Simulation summary

Within DFT (r2SCAN), the (031) surface plane of MgCuZn (space group Imma) is found to have a surface energy per unit area of 1.45 J m-2.
The (112) surface plane of Nb6OsPd (space group I4/mmm) was studied in DFT (r2SCAN), where its surface energy per unit area equals 2.56 J m-2.
The (010) surface of Cu2InAlSeS3 (space group P1) was studied in r²SCAN+rVV10, where its surface energy per unit area equals 0.63 J m-2.
Within DFT (r2SCAN), the (30-32) surface of HfRhSn (space group P-62m) is found to have a surface energy per unit area of 1.46 J m-2.
Within DFT (r2SCAN), the (0001) surface plane of Ta2Mn3Ir (space group R-3m) is found to have a surface energy per unit area of 2.48 J m-2.
The (321) surface plane of V3Te (space group Pm-3n) was studied in DFT (r2SCAN), where its surface energy per unit area equals 1.89 J m-2.
Within DFT-PBEsol, the (001) surface plane of ThOs2Ge2 (space group I4/mmm) is found to have a surface energy per unit area of 1.45 J m-2.
The (110) surface plane of Ag2HgGeTe2S2 (space group Fmm2) was studied in r²SCAN+rVV10, where its surface energy per unit area equals 0.39 J m-2.
Within DFT (r2SCAN), the (011) surface plane of BaMn2O3 (space group Immm) (remark: may be polar) is found to have a surface energy per unit area of 1.39 J m-2.
Within DFT (r2SCAN), the (10-12) surface plane of CuNb2CS2 (space group P3m1) is found to have a surface energy per unit area of 0.91 J m-2.
The (20-1) surface of Ca2RhSi2 (space group C2/m) was studied in DFT (r2SCAN), where its surface energy per unit area equals 0.64 J m-2.
Within DFT-PBEsol, the (211) surface plane of Pt7Ge (space group Fm-3m) is found to have a surface energy per unit area of 1.86 J m-2.
Within DFT (r2SCAN), the (102) surface plane of stannite Cu2ZnSiS4 is found to have a surface energy per unit area of 0.60 J m-2.
The (114) surface plane of LaPd2Cu (space group I4/mmm) was studied in DFT (r2SCAN), where its surface energy per unit area equals 0.76 J m-2.
Within r²SCAN+rVV10, the (01-12) surface plane of TaSe7F48 (space group R-3) is found to have a surface energy per unit area of 0.07 J m-2.
Within DFT (r2SCAN), the (010) surface plane of Y2Ir5B4 (space group Fmmm) is found to have a surface energy per unit area of 2.03 J m-2.
The (111) surface plane of Pt2Ge (space group I4/mmm) was studied in DFT (r2SCAN), where its surface energy per unit area equals 1.36 J m-2.
Within DFT (r2SCAN), the (110) surface of Ti2Ge (space group Pnma) is found to have a surface energy per unit area of 1.92 J m-2.
Within DFT (r2SCAN), the (11-2) surface of Ca5Si2N6 (space group C2/m) is found to have a surface energy per unit area of 1.02 J m-2.
The (101) surface plane of Ba2GaN (space group Pnma) was studied in DFT (r2SCAN), where its surface energy per unit area equals 0.45 J m-2.
Within r²SCAN+rVV10, the (001) surface plane of K2AgVSe4 (space group Fddd) is found to have a surface energy per unit area of 0.22 J m-2.
Within r²SCAN+rVV10, the (10-1) surface plane of Li4Sr3Si2N6 (space group C2/m) is found to have a surface energy per unit area of 1.27 J m-2.
The (310) surface plane of MgGaGeN3 (space group Cc) was studied in DFT (r2SCAN), where its surface energy per unit area equals 2.06 J m-2.
The (110) surface plane of Zn2AsN3 (space group Cmc21) was studied in DFT (r2SCAN), where its surface energy per unit area equals 1.60 J m-2.
Within DFT (r2SCAN), the (110) surface of Zr4ZnGa3 (space group Pmm2) is found to have a surface energy per unit area of 1.74 J m-2.
Within r²SCAN+U+rVV10, the (110) surface of MgFe2O4 (space group Imma) (remark: may be polar) is found to have a surface energy per unit area of 1.75 J m-2.
Within r²SCAN+rVV10, the (10-2) surface plane of BiScSe3 (space group P21/m) is found to have a surface energy per unit area of 0.45 J m-2.
The (20-21) surface plane of LuAgGe (space group P-62m) was studied in DFT (r2SCAN), where its surface energy per unit area equals 1.31 J m-2.
The (110) surface plane of Cs2CaTe2 (space group Ibam) was studied in DFT (r2SCAN), where its surface energy per unit area equals 0.19 J m-2.
The (1-10) surface plane of Li2Mn5Si5O16 (space group P1) was studied in r²SCAN+U (remark: may be polar), where its surface energy per unit area equals 1.03 J m-2.
Within DFT (r2SCAN), the (10-1) surface plane of Hf2S3 (space group C2/m) is found to have a surface energy per unit area of 0.57 J m-2.
Within DFT (r2SCAN), the (110) surface plane of ScAu2In (space group Fm-3m) is found to have a surface energy per unit area of 1.06 J m-2.